First-principles data

compound & system & method & remark & result \\
\hline
gaseous GeMe3(NiPr2) & - & PBE0-D3(BJ) & - & Ge-L bond length (L bound through C) 1.950 angstrom; Ge-L bond length (L bound through N) 1.847 angstrom; IAO partial charge of the central Ge atom 1.09 e; QTAIM charge on the central Ge 1.76 e \\
vapor-phase ligand metathesis of GeCl4 with Al(CH3)3 giving GeCl3CH3 and Al(CH3)2Cl & - & ωB97X-D3(BJ) & - & Ge-C distance (new bond, first product) 1.92 angstrom; Mayer bond index for the Ge-C bond formed in the first product 1.09; Ge Hirshfeld charge (first product) 0.43 e; length of the newly formed Al–Cl bond in the second product 2.11 angstrom; Mayer's bond order for the new aluminum-chlorine bond in the second-listed product 1.14; Hirshfeld partial charge q(Al) in the second product 0.58 e \\
gaseous GeMe(NH2)3 & name: triamino(methyl)germane & ωB97X-D3(BJ) & - & Ge–C separation 1.942 angstrom; length of the shortest bond between central Ge and ligand N 1.829 angstrom; longest Ge–N distance from the central atom to a ligand 1.839 angstrom; smallest C–Ge–N bond angle 107 °; largest angle subtended at Ge by C and N 119 °; min ∠N-Ge-N 102 ° \\
gaseous GeMe(OMe)3⁻ & doublet, anion of: trimethoxy(methyl)germane & ωB97X-D3(BJ) & the ion is at best metastable & centre-to-ligand Ge–C distance 1.975 angstrom; length of the shortest bond between central Ge and ligand O 1.851 angstrom; longest Ge–O distance from the central atom to a ligand 1.946 angstrom; smallest C–Ge–O bond angle 93 °; largest angle subtended at Ge by C and O 106 °; min ∠O-Ge-O 93 ° \\
gaseous GeMe3(O2CH) & - & PBE0-D3(BJ) & - & Ge-L bond length (L bound through C) 1.933 angstrom; shortest Ge–O bond distance between the central atom and a ligand 1.858 angstrom; upper end of the range of central Ge to ligand O distances 2.957 angstrom; IAO partial charge of the central Ge atom 1.20 e; QTAIM charge on the central Ge 1.79 e \\
gaseous GeEt2⁻ & doublet, anion of: diethylgermanium & ωB97X-D3(BJ) & - & centre-to-ligand Ge–C distance 2.050 angstrom; θ(C–Ge–C) 94 ° \\
gaseous GeMe3(NCO)⁻ & doublet, anion of: (isocyanato)trimethylgermane & ωB97X-D3(BJ) & the ion is at best metastable & centre-to-ligand Ge–C distance 1.969 angstrom; Ge–N separation 1.814 angstrom; θ(C–Ge–C) 107 °; smallest C–Ge–N bond angle 107 °; largest angle subtended at Ge by C and N 114 ° \\
gaseous GeMe3(OMe)⁺ & doublet, cation of: methoxytrimethylgermane & ωB97X-D3(BJ) & - & centre-to-ligand Ge–C distance 1.923 angstrom; Ge–O separation 1.999 angstrom; min ∠C-Ge-C 117 °; θ_max(C–Ge–C) 118 °; smallest C–Ge–O bond angle 97 °; largest angle subtended at Ge by C and O 104 ° \\